DFT results

## La2O3 (P-3m1), cleavage on the (0001) plane, A-type structure, cut between atomic planes 1.79 Å apart, with O outermost on both sides
r2SCAN meta-GGA results
remark: on a k-mesh that may miss the band edges
calculated Eg with the two halves rigidly pulled apart by 0.15 Å: 4.31 eV
calculated Eg with the two halves rigidly pulled apart by 0.3 Å: 4.29 eV
calculated Eg with the two halves rigidly pulled apart by 0.45 Å: 4.28 eV
calculated Eg with the two halves rigidly pulled apart by 0.6 Å: 4.28 eV
calculated Eg with the two halves rigidly pulled apart by 0.8 Å: 4.27 eV
calculated Eg with the two halves rigidly pulled apart by 1.05 Å: 4.27 eV

## AlN (P63mc), wurtzite, uniaxial tension along [10-11], all other stress components relaxed
HSE06 on r2SCAN geometries results
remark: on a coarse k-mesh that may miss the band edges
band-gap energy at the highest point of the r2SCAN stress–strain curve: 3.56 eV

## Σ19 (331)[1-10] symmetric tilt grain boundary in diamond-cubic C
HSE06 hybrid DFT results
remark: from thin grains and few k-points, so it can be tenths of an eV off
calculated E_gap: 5.01 eV
highest occupied level relative to the bulk VBM: -0.14 eV
lowest empty level referenced to the bulk CBM: -0.48 eV

## the Σ3 (441)/(225)[1-10] asymmetric tilt grain boundary in rock-salt MgO
HSE06 hybrid DFT results
remark: from thin grains and few k-points, so it can be tenths of an eV off; the two grains' band edges are offset, which narrows the gap
calculated E_gap: 4.36 eV
highest occupied level relative to the bulk VBM: 0.80 eV
lowest empty level referenced to the bulk CBM: -1.21 eV

## Si (Fd-3m), mode I cleavage on (111), fracture between adjacent planes of atoms initially 2.36 Å apart
r2SCAN meta-GGA results
remark: on a k-mesh that may miss the band edges
calculated Eg with the two halves rigidly pulled apart by 0.15 Å: 0.90 eV
calculated Eg with the two halves rigidly pulled apart by 0.3 Å: 0.88 eV
calculated Eg with the two halves rigidly pulled apart by 0.45 Å: 0.85 eV
calculated Eg with the two halves rigidly pulled apart by 0.6 Å: 0.79 eV
calculated Eg with the two halves rigidly pulled apart by 0.8 Å: 0.70 eV
calculated Eg with the two halves rigidly pulled apart by 1.05 Å: 0.53 eV

## (-121) twin grain boundary in monoclinic HfO2
HSE06 hybrid DFT results
remark: from thin grains and few k-points, so it can be tenths of an eV off; the two grains' band edges are offset, which narrows the gap
calculated E_gap: 5.24 eV
highest occupied level relative to the bulk VBM: -0.03 eV
lowest empty level referenced to the bulk CBM: -0.32 eV

## Ga2O3 (C2/m), β-Ga2O3 structure, b < c < a, β = 104°, (100)[011] shear, other stress components relaxed
HSE06 on r2SCAN geometries results
remark: on a coarse k-mesh that may miss the band edges
band-gap energy at the highest point of the r2SCAN stress–strain curve: 3.27 eV

## AsGa (F-43m), sheared along [11-2] on (111) with all other stress components relaxed to a constant 2 GPa hydrostatic tension, stress and strain in excess of their hydrostatic values
HSE06 on r2SCAN geometries results
remark: on a coarse k-mesh that may miss the band edges
band-gap energy at the highest point of the r2SCAN stress–strain curve: 0.00 eV

## ZnO (P63mc), cleavage on the (10-10) plane, wurtzite structure, cut between atomic planes 1.87 Å apart, with Zn and O outermost on both sides
r2SCAN meta-GGA results
remark: on a k-mesh that may miss the band edges
calculated Eg with the two halves rigidly pulled apart by 1.4 Å: 0.83 eV
calculated Eg with the two halves rigidly pulled apart by 1.9 Å: 0.76 eV
calculated Eg with the two halves rigidly pulled apart by 2.6 Å: 0.76 eV
calculated Eg with the two halves rigidly pulled apart by 3.6 Å: 0.81 eV

## GaN (P63mc), wurtzite, uniaxial tension along [10-10], all other stress components relaxed
HSE06 on r2SCAN geometries results
remark: on a coarse k-mesh that may miss the band edges
band-gap energy at the highest point of the r2SCAN stress–strain curve: 1.60 eV

## LiNbO3 (R3c), LiNbO3-type structure, in uniaxial strain normal to (10-10), lateral lattice held
r2SCAN meta-GGA results
remark: on a coarse k-mesh that may miss the band edges
band-gap energy at the highest point of the r2SCAN stress–strain curve: 3.55 eV

## Ge (Fd-3m), strained along the (100) plane normal, no lateral cell relaxation
r2SCAN meta-GGA results
remark: on a k-mesh that may miss the band edges
calculated E_gap (tensile strain = 0%): 0.31 eV
calculated E_gap (tensile strain = 1.2%): 0.16 eV
calculated E_gap (tensile strain = 3%): 0.00 eV
calculated E_gap (tensile strain = 6%): 0.00 eV
calculated E_gap (tensile strain = 9%): 0.00 eV
calculated E_gap (tensile strain = 12%): 0.00 eV

## CaF2 (Fm-3m), mode I cleavage on (110), C1 (fluorite) structure, split between adjacent atomic planes spaced 1.92 Å, Ca and F in the top layer of each half
r2SCAN meta-GGA results
remark: on a k-mesh that may miss the band edges
calculated Eg with the two halves rigidly pulled apart by 0.15 Å: 7.93 eV
calculated Eg with the two halves rigidly pulled apart by 0.3 Å: 7.78 eV
calculated Eg with the two halves rigidly pulled apart by 0.45 Å: 7.60 eV
calculated Eg with the two halves rigidly pulled apart by 0.49 Å: 7.56 eV
calculated Eg with the two halves rigidly pulled apart by 0.6 Å: 7.41 eV
calculated Eg with the two halves rigidly pulled apart by 0.8 Å: 7.14 eV

## InP (F-43m), in tension along [100], other stresses relaxed
HSE06 on r2SCAN geometries results
remark: on a coarse k-mesh that may miss the band edges
band-gap energy at the highest point of the r2SCAN stress–strain curve: 0.00 eV

## BN (F-43m), tensile axis ∥ [111], all other σij = 0
HSE06 on r2SCAN geometries results
remark: on a coarse k-mesh that may miss the band edges
band-gap energy at the highest point of the r2SCAN stress–strain curve: 5.38 eV

## O2Si (P3121), α-quartz phase, tensile loading in the [10-11] direction, remaining stresses relaxed to zero
r2SCAN meta-GGA results
remark: the indices depend on the axes' setting, which may be turned 180° about c from the usual one; on a coarse k-mesh that may miss the band edges
band-gap energy at the highest point of the r2SCAN stress–strain curve: 3.00 eV

## AsIn (F-43m), mode I cleavage on (110), both surfaces In–As terminated, initial interplanar distance 2.16 Å at the cleavage plane
r2SCAN meta-GGA results
remark: on a k-mesh that may miss the band edges
calculated Eg with the two halves rigidly pulled apart by 0.15 Å: 0.00 eV
calculated Eg with the two halves rigidly pulled apart by 0.3 Å: 0.00 eV
calculated Eg with the two halves rigidly pulled apart by 0.45 Å: 0.00 eV
calculated Eg with the two halves rigidly pulled apart by 0.6 Å: 0.00 eV
calculated Eg with the two halves rigidly pulled apart by 0.65 Å: 0.00 eV
calculated Eg with the two halves rigidly pulled apart by 0.8 Å: 0.07 eV